First-principles data

* Ca$_{7}$Bi$_{2}$SiO$_{6}$ (Cmcm, orthorhombic): DFT-r2SCAN ρ 4.33 g/cm^3, E$_{hull}$ (compound itself excluded from the hull) 32 meV/atom, cohesion energy 5.14 eV atom⁻¹
* AgBi$_{2}$O$_{6}$ (C2/m, monoclinic): DFT-r2SCAN formation energy -0.6 eV atom⁻¹
* Li$_{2}$CoN (P2$_{1}$/c, monoclinic): DFT-r2SCAN (remark: the magnetic order is undecided) total magnetic moment per atom 0.0 Bohr magnetons per atom
* LiPt$_{3}$Cu (P3m1, trigonal): DFT-r2SCAN volume 14 Å³ per atom
* Tl$_{3}$ScIn$_{2}$Se$_{6}$ (C2/m, monoclinic): r2SCAN+rVV10 ρ 7.11 g/cm^3, E$_{hull}$ (compound itself excluded from the hull) 33 meV/atom, cohesion energy 3.63 eV atom⁻¹
* Nd$_{7}$Pt$_{3}$ (P6$_{3}$mc, hexagonal): DFT-r2SCAN bulk modulus 55 GPa
* Rb$_{5}$Sc$_{4}$O$_{8}$ (Cmmm, orthorhombic): r2SCAN+rVV10 shear modulus G 13 GPa, Young modulus 32 GPa
* RbAgZrSeS$_{2}$ (Cmcm, orthorhombic), (152) face: r2SCAN+rVV10 surface energy σ 0.5 J m-2
* CaGe$_{3}$ (R-3m, rhombohedral): r2SCAN+rVV10 formation energy -0.4 eV atom⁻¹
* Zn2Be2Se3S (Pmn21): DFT-r2SCAN volume 19 Å³ per atom
* TlCoTe$_{2}$ (P-3m1, trigonal): r2SCAN+rVV10 total magnetic moment per atom 0.0 Bohr magnetons per atom
* Ho$_{2}$ScHfB$_{8}$ (P6/mmm, hexagonal), (10-14) face: DFT-PBEsol work function 3.6 eV